With PBE, we obtain for Nb₃Ru₂CoGe₃ [Ima2, orthorhombic] a volume per atom of 15.3 Å³/atom.
Calculations on B20 RuSi with PBEsol yield a volume per atom of 13.0 Å³/atom.